{"formula": "altaite (lead telluride)", "case": "neutral V_Te, 32-atom supercell", "xc": "HSE06@PBE", "computed widest band gap in the vicinity of the Fermi level [eV]": 0.351, "computed E_gap (HOMO-LUMO) [eV]": 0.351, "observed": "undoped PbTe (cubic, Fm-3m): band gap = 0.31 eV (298 K)"}
{"formula": "MgSnO3 (magnesium metastannate)", "sg": "R32, #155", "xc": "DFT-LDA", "ΔHf [eV atom⁻¹]": -2.39}
{"formula": "NaLiTaNbO6", "sg": "C2", "xc": "BLYP", "computed energy band gap [eV]": 3.65}
{"formula": "ZrN", "sg": "Immm", "case": "Hf substituting for Zr, under +3% of biaxial strain in the (110) plane, 12.5% Hf", "xc": "GGA-PBEsol", "D(E) averaged from about 0.4 eV below to about 0.4 eV above EF [states/eV per atom]": 0.319}
{"formula": "chalcopyrite cadmium germanium arsenide", "sg": "I-42d, #122", "case": "(110) surface, 6.3 Å thick film", "xc": "PBEsol+D3(BJ)", "IP [eV]": 5.12}
{"formula": "MnGaGe", "sg": "P4/nmm, #129", "xc": "GGA-PBE", "unit-cell parameter a [Å]": 3.944, "unit cell dimension c [Å]": 5.875, "observed": "a = 3.963, c = 5.895 Å (Cu2Sb type)"}
{"formula": "MoP4", "sg": "C2/c", "xc": "DFT-LDA", "remark": "doubtful: it includes the strain energy of another functional's geometry", "ΔHf [eV atom⁻¹]": -0.44}
{"formula": "wurtzite zinc telluride", "case": "(10-10) surface, 3.7 Å thick film", "xc": "GGA-PBEsol", "specific surface energy [J/m2]": 0.26, "observed": "ZnTe (F-43m): surface energy = 0.56 J/m² ((110) face, fracture energy, fracture experiments)"}
{"formula": "MoWS4", "case": "sheet", "xc": "GGA-PBE", "IP [eV]": 5.85}
{"formula": "zinc-blende indium antimonide", "case": "(110) surface, 7.0 Å thick film", "xc": "GGA-PBE", "specific surface energy [J/m2]": 0.38}
{"formula": "Zr3TiN4", "sg": "Pm-3m", "case": "Mo substituting for Ti, 1 in 4", "xc": "GGA-PBE", "remark": "doubtful", "ΔE_sub [eV]": 2.78}
{"formula": "Ga2Al3Sb5", "sg": "C2", "case": "(100) surface, 19.4 Å film", "xc": "GGA-PBEsol", "EA [eV]": 4.09}